First-principles data

BaLa2Zn3 (No. 123); r2SCAN; wavelength (dip in reflectance): 700 nm; reflectance (dip in reflectance): 59 %
Ce6Mg23Sb (No. 225); r2SCAN; wavelength (dip in reflectance): 420 nm; reflectance (dip in reflectance): 58 %
Ti6PtAs2 (No. 189); r2SCAN; wavelength (dip in reflectance): 460 nm; reflectance (dip in reflectance): 49 %
V4Re (No. 166); r2SCAN; wavelength (dip in reflectance): 420 nm; reflectance (dip in reflectance): 53 %
BaZn2Ga2 (I4/mmm); r2SCAN; wavelength (dip in reflectance): 430 nm; reflectance (dip in reflectance): 50 %
vanadium (V) (No. 194); r2SCAN; wavelength (dip in reflectance): 470 nm; reflectance (dip in reflectance): 55 %
Ni2FeAl (No. 139); r2SCAN; wavelength (dip in reflectance): 700 nm; reflectance (dip in reflectance): 38 %
Pt6SnTe2 (No. 107); r2SCAN; wavelength (dip in reflectance): 740 nm; reflectance (dip in reflectance): 52 %